rev-vdW-DF2//r²SCAN+rVV10 run on clean (0001) face of hexagonal-phase La2O3, reaction La* + 3 HCl(g) + 2 NH3(g) → La vacancy holding 3 H + LaCl3(NH3)2(g) at a top La atom (originally bonded to 6 O), 1.20 nm² supercell (remark: not checked against measurements) finished: overall reaction energy, normalised to the number of atoms removed = -3.03 eV
HSE06-D3(BJ)//r²SCAN+rVV10 run on crystalline CuCl (F-43m), etch reaction CuCl(s) + CO(g) → CuCl(CO)(g) (remark: only r2SCAN+rVV10 has a lab check's verdict) finished: overall reaction energy, normalised to the number of atoms removed = 0.72 eV